At the PET-OMAD-S (machine-learned potential) level, Ta2VNb3C6 [C2/m] (+2.25% biaxial strain in the (100) plane, other dimensions held) shows an E(ε) − E(0) of 22.55 meV atom⁻¹ and an average in-plane stress (tensile positive) of 14.18 GPa.
According to DFT (PBE), V2InTlO6 [R-3] (R-3 order with 0% unlike pairs) has a total energy with respect to the R3-ordered phase of 13.45 meV atom⁻¹.
At the HSEsol level, ZnGeN2 [P3m1] shows a computed E_gap of 0.5 eV. Experiment gives ZnGeN2 (Pna21) a band gap of 3.3 eV (approximate value).
According to DFT (PBEsol), L21 FeRu2Si has a cell length a of 5.836 Å, a volumetric mass density of 9.557 g/cm^3 and a mean nearest-neighbour (NN) spacing of 2.527 Å.